First-principles data

[DFT (LDA)] CaHOF(010) (No. 31), 11.1 Å thick layer: ionization potential (IP) = 6.83 eV
[HISS] ordered PbSnSe1.5Te0.5 (No. 38): directional harmonic mean hole mass ⟨1/m_h*⟩⁻¹ = 0.116 m_0
[MACE-MPA-0 (machine-learned potential)] WRu2Ni2 (No. 42): volume = 13.3 A^3/atom
[LDA (VWN)] Sc6Zn5Sn (Cmmm): mean density of states in a window of roughly ±0.4 eV centred on E_F = 0.777 states/eV per atom
[mBEEF] HfCoAl2 (Cmcm), (001) surface, 16.5 Å film (remark: doubtful: it includes the strain energy of another functional's geometry): γ_surf = 2.19 J m⁻²
[HLE16] ZrS2I2 (No. 12), neutral Zr monovacancy, 30-atom simulation cell: cell spin magnetic moment = 2 μ_B, largest single-site spin moment (m_max) = 0.360 μ_B
[PET-OMAD-S (machine-learned potential)] HfAuZn4 (Cmmm): volume = 15.4 A^3/atom
[DFT-PBEsol] Y3Zn11 (No. 12), neutral interstitial O atom, 28-atom simulation cell: mean density of states in a window of roughly ±0.4 eV centred on E_F = 0.406 states/eV per atom
[MACE-MPA-0 (machine-learned potential)] SrHgO2 (No. 166), Bi at the Hg position, sublattice concentration 1/7: substitution energy E_sub = -0.07 eV
[HISS] Cu2In3Ga (P-4m2), neutral In-on-Ga antisite, 24-atom cell: mean density of states in a window of roughly ±0.4 eV centred on E_F = 0.252 states/eV per atom
[DFT (r2SCAN)] Pt2CuAl (No. 123), Zn at the Pt position, sublattice concentration 1/16: cell length a = 3.938 Å, lattice parameter c = 3.546 Å, doped-site bond distance d_avg, averaged over the 12 nearest neighbours = 2.690 Å, atomic volume change ΔΩ/Ω_0 = -0.036 %
[DFT (r2SCAN)] LaRu2SiAs(100) (No. 107), 10.5 Å thick layer: γ_surf = 1.82 J m⁻²
[BEEF-vdW] hexagonal YSi2, Re at the Y position, dopant: Re, 25%: mean density of states in a window of roughly ±0.4 eV centred on E_F = 0.422 states/eV per atom
[r2SCAN+SOC] ordered Ga0.5Al0.5As0.25Sb0.75 (No. 156), neutral antisite Ga on the Al sublattice (site 2 of 2), 32-atom simulation cell: mean density of states in a window of roughly ±0.4 eV centred on E_F = 0.034 states/eV per atom
[DFT (r2SCAN)] Ba3Ge4(010) (No. 71), 10.0 Å thick layer: E_vac − E_F = 3.07 eV
[PET-OMat-S (machine-learned potential)] V5Co (No. 65), neutral interstitial C atom, Co-rich limit, 36-atom supercell: E_form = -0.60 eV
[DFT (r2SCAN)] CsCl2 (No. 12) (remark: doubtful: it includes the strain energy of another functional's geometry): heat of formation = -1.57 eV per atom
[SG4] CaMg6Cu6 (C2/m), neutral Cu vacancy (site 1 of 2), 26-atom cell: mean density of states in a window of roughly ±0.4 eV centred on E_F = 0.414 states/eV per atom
[hybrid DFT (HSE06)] layered LiRhO2, neutral antisite Rh on the Li sublattice, 28-atom simulation cell: average outward displacement of the defect's nearest neighbors = 0.061 Å, max. displacement of host atoms = 0.069 Å
[HISS+SOC] Sr2Ti2Bi2OF2(100) (No. 139), 4.1 Å thick layer: computed lowest direct band-gap energy E_dir = 0.660 eV
[DFT (LDA)] monoclinic As2Se3, Si at the As position (site 2 of 2), sublattice concentration 1/16 (remark: doubtful: it relaxed to a cell whose proportions differ from the given one's by over 8%): substitution energy E_sub = 0.10 eV
[hybrid DFT (HSE06)] Sc2C (No. 164), Pt at the Sc position, sublattice concentration 1/18: mean density of states in a window of roughly ±0.4 eV centred on E_F = 0.392 states/eV per atom
[DFT-PBEsol] pyrite-type GeN2, Ni at the N position, sublattice concentration 1/16: computed occupied-unoccupied gap = 0.037 eV
[hybrid DFT (HSE06)] RuSbS (No. 4): average distance d_avg from Sb to the 4 nearest atoms = 2.576 Å